Computed values

crystal; case; method; remark; log10 of the net rate per site in s⁻¹, ignoring competing reactions (150 °C); log10 of the net rate per site in s⁻¹, ignoring competing reactions (250 °C); log10 of the net rate per site in s⁻¹, ignoring competing reactions (350 °C)
clean TiN(100); "reaction Mo(CO)6 → Mo(CO)5* + CO* at a full inhibitor layer of trimethoxy(propyl)silane (bound by Si(nPr)(OMe)3 → SiC5H13O2* + CH3O*; 1.7 per nm²), surface cell area 1.78 nm², p = 10 Pa"; transition-state theory on r2SCAN+rVV10; "not checked against measurements; an unconfirmed saddle; the product can fall back, so it assumes a further step that takes 1 s; with estimated vibrations"; -8.3; -9.7; -10.7
clean molybdenum (110) surface; "reaction Si(NCO)4 → Si(NCO)3* + NCO* at a full inhibitor layer of aniline (bound by aniline → C6H6N* + ½ H2; 2.6 per nm²), less one molecule per cell,, surface cell area 1.54 nm², p = 10 Pa"; transition-state theory on rev-vdW-DF2//r2SCAN+rVV10; "not checked against measurements; the product can fall back, so it assumes a further step that takes 1 s; with estimated vibrations"; 2.7; 2.2; 1.8